crystal, method, interface energy [J/m²]
GaP(100)/YZn3 interface, r²SCAN, 0.05
SiGe(110)/Na interface, r²SCAN, 0.27
ZrB2 on Si(111), r²SCAN, 1.75
InGaAs2(001)/YPd3 interface, r²SCAN, 0.38
CuAl2 on 6H-SiC(0001), r²SCAN, 1.44
SiGe(100)/CaGe interface, r²SCAN, 0.65
LaPb3 on Si(111), r²SCAN, 0.47
ZnSe(110)/Ni3Ge interface, r²SCAN, 1.57
Ge(111)/LaPt5 interface, r²SCAN, -0.09
"Si(100)/TaSi2 interface, with S segregation", r²SCAN, 1.38
CdSe(10-10)/ErH2 interface, r²SCAN, -0.79
Si(110)/NbC interface, r²SCAN, 0.73
"Si(100)/CoSi2 interface, with N segregation", r²SCAN, 0.98
Ti2N on AlGaN2(0001), r²SCAN, -0.07
In on O-terminated diamond(001), r²SCAN, -2.38
AlN(10-10)/CrB interface, r²SCAN, 3.57
Ge(100)/VIr interface, r²SCAN, 1.13
GaN(10-10)/IrGe interface, r²SCAN, 1.47
GaN(0001)/Y5Si3 interface, r²SCAN, 0.71
AlGaN2(000-1)/NbAu2 interface, r²SCAN, 1.79
Si(110)/Au2Ga interface, r²SCAN, 0.35
Hf3Si2 on ZnTe(001), r²SCAN, 0.59
AlP(001)/HfSi interface, r²SCAN, 1.20
GaN(000-1)/MoRh3 interface, r²SCAN, 1.27